Rb3MgH5 [I4/mcm, No. 140] by r2SCAN -> rms displacement along one axis at 298 K (Rb) 0.169 Å, rms displacement along one axis at 298 K (Mg) 0.146 Å, rms displacement along one axis at 298 K (H) 0.244 Å
Na3LiPb2O6 [C2/m] by r2SCAN -> rms displacement along one axis at 298 K (Na) 0.105 Å, rms displacement along one axis at 298 K (Li) 0.162 Å, rms displacement along one axis at 298 K (Pb) 0.068 Å, rms displacement along one axis at 298 K (O) 0.089 Å
SrSi2O5 [Cmce] by r2SCAN -> rms displacement along one axis at 298 K (Sr) 0.079 Å, rms displacement along one axis at 298 K (Si) 0.057 Å, rms displacement along one axis at 298 K (O) 0.068 Å
Mn2Se3S [Pm, No. 6] by r2SCAN+rVV10 -> rms displacement along one axis at 298 K (Mn) 0.094 Å, rms displacement along one axis at 298 K (Se) 0.097 Å, rms displacement along one axis at 298 K (S) 0.098 Å
olivine-type NaYGeO4 by r2SCAN -> rms displacement along one axis at 298 K (Na) 0.109 Å, rms displacement along one axis at 298 K (Y) 0.070 Å, rms displacement along one axis at 298 K (Ge) 0.070 Å, rms displacement along one axis at 298 K (O) 0.089 Å
B2 LaMg by r2SCAN -> rms displacement along one axis at 298 K (La) 0.124 Å, rms displacement along one axis at 298 K (Mg) 0.140 Å
LiSr2(CN2)Br3 [Fd-3m, No. 227] by r2SCAN -> rms displacement along one axis at 298 K (Li) 0.197 Å, rms displacement along one axis at 298 K (Sr) 0.124 Å, rms displacement along one axis at 298 K (C) 0.108 Å, rms displacement along one axis at 298 K (N) 0.122 Å, rms displacement along one axis at 298 K (Br) 0.144 Å
Cs2Sr2BiSb [P4mm, No. 99] by r2SCAN+rVV10 -> rms displacement along one axis at 298 K (Cs) 0.210 Å, rms displacement along one axis at 298 K (Sr) 0.138 Å, rms displacement along one axis at 298 K (Bi) 0.141 Å, rms displacement along one axis at 298 K (Sb) 0.139 Å
Cu2Al2TeS3 [C2] by r2SCAN -> rms displacement along one axis at 298 K (Cu) 0.125 Å, rms displacement along one axis at 298 K (Al) 0.093 Å, rms displacement along one axis at 298 K (Te) 0.091 Å, rms displacement along one axis at 298 K (S) 0.091 Å
ZnIn2SnP4 [I-42m, No. 121] by r2SCAN -> rms displacement along one axis at 298 K (Zn) 0.104 Å, rms displacement along one axis at 298 K (In) 0.097 Å, rms displacement along one axis at 298 K (Sn) 0.089 Å, rms displacement along one axis at 298 K (P) 0.090 Å
Cr3Si [Pm-3n] by r2SCAN -> rms displacement along one axis at 298 K (Cr) 0.053 Å, rms displacement along one axis at 298 K (Si) 0.058 Å
CaAlGeF [P4/nmm, No. 129] by r2SCAN -> rms displacement along one axis at 298 K (Ca) 0.105 Å, rms displacement along one axis at 298 K (Al) 0.096 Å, rms displacement along one axis at 298 K (Ge) 0.095 Å, rms displacement along one axis at 298 K (F) 0.104 Å